Compound & Space group & Theory & Density of states N(E) averaged over approximately EF ± 0.4 eV [states/eV per atom] \\
\hline
CGe5Si5Sn & Cm, No. 8 & DFT-r2SCAN & 0.078 \\
Zr3In2Ga & P4/mmm & DFT (LDA) & 0.708 \\